Formula & Functional & Remark & Thermochemical onset at 0 K [eV] \\
\hline
I⁻ + CrI$_{2}$⁺ (rearranged) ion-pair channel of gas-phase CrI$_{3}$ under electron impact & ωB97M-V//ωB97X-D3(BJ) & not checked against measurements; unsure, as CCSD(T) disagrees & 7.29 \\
gas-phase Mo(NH3)⁺ production via e⁻ + Mo(CO)(NH3) → Mo(NH3)⁺ + CO + 2e⁻ & B2GP-PLYP-D3(BJ)//ωB97X-D3(BJ) & not checked against measurements & 6.63 \\